Compound; Space group; Case; Functional; Calculated band gap [eV]; measured
Ba4SeTe3; Pmmm; at 6 GPa; HISS+SOC; 1.97; -
1T-TaS2; -; under biaxial strain of +2.4% in the (0001) plane; GW (G0W0@PBEsol); 0.00; -
KSrRhF6; No. 149; under biaxial strain of +0.5% in the (11-20) plane; GGA-PBEsol; 1.97; -
Fr2CuAgTiSe4; No. 21; constrained to the Fr2CuAgTiTe4 lattice; r²SCAN; 1.56; -
Mg2Ge2PBiAs2; No. 5; -; sX-LDA; 0.68; -
ordered AgZnAl0.5Ga0.5Te3; No. 1; -; BEEF-vdW; 0.16; -
ordered PbGe1.5Si1.5; No. 6; -; HSE06; 0.00; -
Ba2CaZn3O3S3; No. 146; -; GGA-PBEsol; 2.44; -
TaNi2Al; Fm-3m; -0.5% biaxial strain in the (001) plane; HSE06; 0.00; unstrained TaNi2Al (Heusler, Fm-3m): band gap 0 eV (a metal, no gap)
Ba2Ag5YSe5S; No. 8; -; BEEF-vdW; 1.18; -
ordered In0.25Al0.75P0.5As0.5; No. 160; -; HSE06; 1.98; -
ordered Sc0.2In0.8N; No. 119; -; vdW-DF-cx; 0.24; -